Simulation summary

## LaZnGe [#194]
DFT-r2SCAN results
crystal density: 6.622 g/cm3
average nearest-neighbor distance: 2.741 angstrom
length of lattice vector a: 4.257 angstrom
length of lattice vector c: 8.851 angstrom
average of the 12 shortest interatomic distances from the La site: 3.307 angstrom

## HfZr3Pt4Pd8 [#139]
DFT-r2SCAN results
crystal density: 13.50 g/cm3
average nearest-neighbor distance: 2.809 angstrom
length of lattice vector a: 7.956 angstrom
length of lattice vector c: 8.099 angstrom
average of the 12 shortest interatomic distances from the Hf site: 2.826 angstrom